DFT results

Crystal & Symmetry & Functional & Result \\
\hline
Pd2IrTe6 & C2/m & r2SCAN+rVV10 & main component Vzz of the EFG tensor at Pd 2.55 ×10²¹ V/m²; quadrupole asymmetry parameter for palladium 0.35; magnitude of CQ(Pd) 40.7 MHz; highest nuclear quadrupole resonance frequency of palladium 11.9 MHz \\
Rb₂UB₂O₇ & C2/c & r2SCAN meta-GGA & main component Vzz of the EFG tensor at B 2.99 ×10²¹ V/m²; quadrupole asymmetry parameter for boron 0.32; magnitude of CQ(B) 2.93 MHz; highest nuclear quadrupole resonance frequency of boron 1.49 MHz \\
H₂SO₄ & P2₁/c & r2SCAN+rVV10 & main component Vzz of the EFG tensor at S -5.23 ×10²¹ V/m²; quadrupole asymmetry parameter for sulfur 0.86; magnitude of CQ(S) 8.77 MHz; highest nuclear quadrupole resonance frequency of sulfur 4.89 MHz \\
RbCaVS₄ & P2₁/m & r2SCAN+rVV10 & main component Vzz of the EFG tensor at Rb 2.03 ×10²¹ V/m²; quadrupole asymmetry parameter for rubidium 0.74; magnitude of CQ(Rb) 6.56 MHz; highest nuclear quadrupole resonance frequency of rubidium 3.57 MHz; main component Vzz of the EFG tensor at Ca 2.04 ×10²¹ V/m²; quadrupole asymmetry parameter for calcium 0.47 \\
Y2RuAg2 & I4/mmm & r2SCAN meta-GGA & main component Vzz of the EFG tensor at Ag -0.85 ×10²¹ V/m²; quadrupole asymmetry parameter for silver 0.00 \\
Fe₂HfIn & Pmma & r2SCAN meta-GGA & main component Vzz of the EFG tensor at Hf 12.8 ×10²¹ V/m²; quadrupole asymmetry parameter for hafnium 0.10; magnitude of CQ(Hf) 1043 MHz; highest nuclear quadrupole resonance frequency of hafnium 223 MHz; main component Vzz of the EFG tensor at In 6.95 ×10²¹ V/m²; quadrupole asymmetry parameter for indium 0.47 \\
Y₈CoAl₃ & P6₃mc & r2SCAN meta-GGA & main component Vzz of the EFG tensor at Co 0.95 ×10²¹ V/m²; quadrupole asymmetry parameter for cobalt 0.00; magnitude of CQ(Co) 9.62 MHz; highest nuclear quadrupole resonance frequency of cobalt 2.06 MHz; main component Vzz of the EFG tensor at Al 1.10 ×10²¹ V/m²; quadrupole asymmetry parameter for aluminum 0.61 \\
ScHfFeNi & P4mm & r2SCAN meta-GGA & main component Vzz of the EFG tensor at Sc -0.49 ×10²¹ V/m²; quadrupole asymmetry parameter for scandium 0.83; magnitude of CQ(Sc) 2.60 MHz; highest nuclear quadrupole resonance frequency of scandium 0.515 MHz; main component Vzz of the EFG tensor at Hf 7.09 ×10²¹ V/m²; quadrupole asymmetry parameter for hafnium 0.37 \\
CsLi₂SbS₄ & I4̄2m & r2SCAN+rVV10 & main component Vzz of the EFG tensor at Cs -0.64 ×10²¹ V/m²; quadrupole asymmetry parameter for cesium 0.00; magnitude of CQ(Cs) 0.053 MHz; highest nuclear quadrupole resonance frequency of cesium 0.011 MHz; main component Vzz of the EFG tensor at Li 0.145 ×10²¹ V/m²; quadrupole asymmetry parameter for lithium 0.00 \\
ordered Pd₃In₀.₇₅Al₀.₂₅ & P4/mmm & r2SCAN meta-GGA & main component Vzz of the EFG tensor at Al -0.21 ×10²¹ V/m²; quadrupole asymmetry parameter for aluminum 0.00; magnitude of CQ(Al) 0.731 MHz; highest nuclear quadrupole resonance frequency of aluminum 0.219 MHz \\
VCrAl & C2/m & r2SCAN meta-GGA & main component Vzz of the EFG tensor at V 3.07 ×10²¹ V/m²; quadrupole asymmetry parameter for vanadium 0.28; magnitude of CQ(V) 3.86 MHz; highest nuclear quadrupole resonance frequency of vanadium 0.820 MHz; main component Vzz of the EFG tensor at Cr -3.59 ×10²¹ V/m²; quadrupole asymmetry parameter for chromium 0.50 \\
Cs₂Li₂PaS₄ & C2/m & r2SCAN+rVV10 & main component Vzz of the EFG tensor at Cs -7.60 ×10²¹ V/m²; quadrupole asymmetry parameter for cesium 0.03; magnitude of CQ(Cs) 0.631 MHz; highest nuclear quadrupole resonance frequency of cesium 0.135 MHz; main component Vzz of the EFG tensor at Li 0.059 ×10²¹ V/m²; quadrupole asymmetry parameter for lithium 1 \\